First-principles data

compound, space group, theory, result
BeCs4Sb2, "R-3m, no. 166", r²SCAN+rVV10 shifted to the HSE06 gap, refractive index perpendicular to the c axis at 589 nm 2.59; refractive index along the c axis at 589 nm 3.33
C2SbSeTi4, "P-6m2, no. 187", r2SCAN, wavelength of the reflectance dip 420 nm; reflectance at the dip 35 %
F4ORb2S, "Cmcm, no. 63", r2SCAN, calculated minimum direct band gap 5.40 eV
ScMnCu4Zn2, P4/mmm, r2SCAN, magnetization M 0.00 μ_B/atom
F5Ta, "Cc, no. 9", r²SCAN+rVV10, mean net atomic charge of Ta from Bader analysis 3.26 e; mean net atomic charge of F from Bader analysis -0.65 e
PtSc2Si2, "Immm, no. 71", r2SCAN, unscreened free-carrier plasma energy ħω_p 4.13 eV; minimum unscreened plasma energy over polarizations 2.63 eV; lowest plasmon frequency 17.49 eV; −ε′/ε″ (633 nm) 0.03; absorptance averaged over the solar spectrum in the opaque limit 48 %; visible light transmittance of a 10 nm film 35 %
CuNiSn, "P42/mmc, no. 131", r2SCAN, density of states at the Fermi level with spin-orbit coupling 0.40 per eV per atom
Cl6IrLiNa, "P-31c, no. 163", r2SCAN, atomisation energy per atom including spin-orbit effects 3.14 eV per atom
Ta3O7F, Cmmm, r2SCAN, calculated change in the smallest direct energy gap per unit volumetric strain 0.45 eV; inverse volume compressibility 241 GPa
Cr2HfS4, "C2/m, no. 12", r2SCAN, mean net atomic charge of Cr from Bader analysis 1.29 e; mean net atomic charge of Hf from Bader analysis 2.00 e; mean net atomic charge of S from Bader analysis -1.15 e
CrGaRh2, "I4/mmm, no. 139", r2SCAN, average Bader volume per Rh atom 16.6 Å3; average Bader volume per Cr atom 9.8 Å3; average Bader volume per Ga atom 11.3 Å3
(NH4)2Co(H2P2O7)2·2H2O, "P-1, no. 2", r²SCAN+U+rVV10, Co quadrupolar coupling magnitude 102 MHz; highest Co NQR frequency 21.2 MHz
Ag5Mg6Pd, "P2/m, no. 10", r2SCAN, "plasma frequency 7.79 eV; vF,rms 12.0 ×10⁵ m/s; product of resistivity and mean free path 10.1 ×10⁻¹⁶ Ω m²; minimum plasma frequency 7.55 eV; largest intraband plasma frequency 8.07 eV; ρλ product along the best axis 9.48 ×10⁻¹⁶ Ω m²"
Al14Ca12O33, "I-4, no. 82", r2SCAN, mean atomic volume 14.5 Å³ per atom
tetragonal BMn2, -, r2SCAN, reflectivity at 450 nm 53 %; reflectivity at 550 nm 57 %; reflectivity at 633 nm 56 %; reflectivity at 650 nm 56 %
Au9BaSb2, "R-3m, no. 166", r2SCAN, ρλ product along the least favorable axis 32.4 ×10⁻¹⁶ Ω m²